Task: estimate the a mean-field microkinetic model on r²SCAN+rVV10//rev-vdW-DF2 (worse than guessing on published processes) result for thermal-mode ALD Ru on Ru(0001) (precursor: Ru(tmm)(CO)3, tmm = trimethylenemethane, co-reactant: N2O) (doses: 10 Pa for 2 s then 100 Pa for 10 s, with 5 s purges, tmm: trimethylenemethane) (remark: this model missed its lab check; the model has no sink for the precursor's carbon, so any that stays limits growth; self-limited growth).
Answer: net Ru growth per cycle at 400 °C 4.9 atoms/nm²

Task: estimate the a mean-field microkinetic model on RPBE//rev-vdW-DF2 (worse than guessing on published processes) result for thermal ALD of RuSi on Ru/Si-terminated CsCl-type RuSi(110) from Ru(acac)3, then SiH4 (doses: 10 Pa for 2 s then 100 Pa for 10 s, with 5 s purges, acac: acetylacetonate) (remark: this model missed its lab check; the model has no sink for the precursor's carbon, so any that stays limits growth; saturation is unsure, as dense layers rebuild the surface; no growth of RuSi; that may be false, as this functional puts deposition too far uphill).
Answer: net Ru growth per cycle at 400 °C 0.00 atoms/nm² and net Si growth per cycle at 400 °C 0.00 atoms/nm²